## TaCoAl5 [P4/mmm]
r²SCAN results
calculated band gap with spin-orbit coupling: 0.00 eV

## Sc6Ru5Pt [Cmmm]
r²SCAN results
calculated band gap with spin-orbit coupling: 0.00 eV

## Fe3Co2Pt3 [Immm]
r²SCAN results
calculated band gap with spin-orbit coupling: 0.00 eV

## YPu3Te4 [Cmmm]
r2SCAN+rVV10 results
calculated band gap with spin-orbit coupling: 0.00 eV

## Tl2MnSb2Se6 [C2/m]
r2SCAN+rVV10 results
calculated band gap with spin-orbit coupling: 0.00 eV

## TaNbRhCu [Pmmm]
r²SCAN results
calculated band gap with spin-orbit coupling: 0.00 eV

## RhIrGaAl [F-43m]
r²SCAN results
calculated band gap with spin-orbit coupling: 0.00 eV

## InGa2SnS6 [C2/c]
HSE06 results
calculated band gap with spin-orbit coupling: 0.00 eV